Computed values

## interstitial O near the interface of amorphous HfO2 on amorphous SiO2, 4.0 Å into the amorphous SiO2 from interface 1, bonded to 2 O at charge +2, bonded to 3 Hf at charge -2
TASK results
remark: one site in one model; the defect moves or rebonds away from this site; not converged with the cell's size; its depth differs with its charge; the same calculation in HSE06 missed its lab check
effective correlation energy U (charge -1): -0.61 eV

## interstitial H atom near the interface of HfO2 with GaN(0001), in GaN, 2.4 Å from interface 2 on its N face (000-1) facing HfO2, relaxed with 1 N bond(s) at charge +1 and 3 Ga bond(s) at charge -1
HISS results
remark: one site in one model; its depth differs with its charge; the same calculation in HSE06 missed its lab check
effective correlation energy U (charge 0): -4.32 eV

## In on Hf's site near the interface of amorphous HfO2 on amorphous In2O3, 5.4 Å into the amorphous HfO2 from interface 1, at a site bonded to 7 O
HISS results
remark: one site in one model; includes a wider rearrangement of the stack; involves a charge at which the stack's own anions bond to each other; the same calculation in HSE06 missed its lab check
effective correlation energy U (charge 0): -0.84 eV

## interstitial C near the interface of nitrided SiO2 on the polar faces of 4H-SiC, 5.9 Å into the 4H-SiC from interface 1, the Si face, (0001), of 4H-SiC against nitrided SiO2, bonded to 1 C + 2 Si at charge +2, bonded to 1 C + 3 Si at charge -2
TASK results
remark: one site in one model; the same calculation in HSE06 missed its lab check
effective correlation energy U (charge +1): 0.58 eV

## O_i in a-In2O3, at a site where it rests at charge 0 as a peroxide ion, with O bonded to In at 2.20 Å, In at 2.49 Å, In at 2.58 Å, In at 2.65 Å, and O bonded to In at 2.21 Å, In at 2.27 Å, In at 2.31 Å
r²SCAN results
remark: a learned potential made the glass; not checked against measurements, and a related check on crystals missed; a single hole may be bound too weakly; one site in one model; a lower form of another sort isn't counted
effective correlation energy U: -0.76 eV

## Si monovacancy near the interface between Si4O5N2 and Si(001), 2.1 Å into the Si from interface 1, at a site bonded to 4 Si
HSE results
remark: one site in one model; a nearby site is lower; a lower state of another sort isn't counted; a broken-symmetry spin state; this method missed its lab check
effective correlation energy U (charge +1): 0.55 eV
effective correlation energy U (charge 0): 0.40 eV
effective correlation energy U (charge -1): 0.65 eV

## Zn_Hf defect near the interface between amorphous HfO2 and the amorphous InGa3Zn2O8 beneath it, distance to interface 1 = 1.0 Å, in a-HfO2, O coordination number 5
HSE results
remark: one site in one model; involves a charge at which the stack's own anions bond to each other; this method missed its lab check
effective correlation energy U (charge 0): 1.02 eV

## N on O's site near the interface of SiO2 on the polar faces of GaN, 6.0 Å into the amorphous SiO2 from interface 2, the N face, (000-1), of GaN against SiO2, at a site bonded to 2 Si
TASK results
remark: one site in one model; includes a wider rearrangement of the stack; not converged with the cell's size; the same calculation in HSE06 missed its lab check
effective correlation energy U (charge +2): 0.81 eV
effective correlation energy U (charge +1): -0.94 eV